Computed values

formula	system	method	shortest Ru-Al distance [Å]	shortest Ru-Ni distance [Å]	expansion normal to the boundary, relative to the clean one [Å]
Ru substituting for Ni at the Σ3 (112)[1-10] symmetric tilt grain boundary in CsCl-type NiAl	1.24 solute atoms per nm²	DFT-r2SCAN	2.50	2.89	0.03